{"compound": "rutile VO₂", "system": "-0.75% equibiaxial strain in (110)", "method": "r²SCAN", "softest optical mode frequency at q = 0 (negative if unstable) [1/cm]": -272.7}